Computed values

| compound | space group | case | functional | remark | result |
|---|---|---|---|---|---|
| Si(110) with adsorbed H covering the rest of the surface | - | loss peak (mostly the Si-H stretch of SiH bonded to three Si) in the infrared difference spectrum (after less before, reacting groups only, field normal to the surface, 20 cm-1 line width) of the step SiH3Cl(g) → SiH3* + Cl* (at two bonded surface atoms (bare Si and bare Si)), 1.3 nm² cell | r²SCAN+rVV10 | the product may have lower forms | harmonic wavenumber 2149 cm-1 |
| alpha-quartz SiO2 | P3221 | C on Si's site next to interstitial Cu, charge +1, C2 symmetry, local vibrational mode: the 3rd highest of 4, in a phonon gap | r²SCAN | its lab check passed, but had no case like this; the structure may be metastable in r2SCAN | harmonic wavenumber 941 cm-1; harmonic vibrational wavenumber after ¹²C → ¹³C isotopic substitution of the defect's C 931 cm-1 |
| β-Si3N4(0001) surface terminated with 6.0 NH2 and 6.0 NH per nm² | - | band of the scissor of NH2 bonded to Hf and Si (3 modes per cell) at the reacting site before the step N-HfCl3* + NH3 → N-HfCl2(NH2)* + HCl (earlier: HfCl4 binds at N-H and loses Cl as HCl), 1.5 nm² cell | r²SCAN+rVV10 | such values missed their lab check in r2SCAN+rVV10 | harmonic band position averaged over modes with intensities as weights 1564 cm-1; harmonic frequency of the deuterated isotopologue (D replacing H) 1157 cm-1 |
| monoclinic hafnium oxide | - | Zr substituting for Hf next to a N interstitial, charge +2, C1 symmetry, local vibrational mode: the 2nd highest of 2, an asymmetric O-N-O stretch | r²SCAN | its lab check passed, but had no case like this | harmonic wavenumber 919 cm-1; ν̃_harm (¹⁴N → ¹⁵N at the defect's N) 901 cm-1 |